| formula | symmetry | theory | remark | heat of formation [eV/atom] |
|---|---|---|---|---|
| BiVNbTi | I4/mmm | AM05 | doubtful: it includes the strain energy of another functional's geometry | 0.06 |